First-principles data

formula & symmetry & method & remark & formation energy referenced to the R$\bar{3}$ phases of BaCa$_8$As$_6$ and BaCa$_8$P$_6$ [meV atom⁻¹] \\
\hline
BaCa$_8$AsP$_5$ & #1 & HSE06 hybrid DFT & doubtful: it includes the strain energy of another functional's geometry & 1.119 \\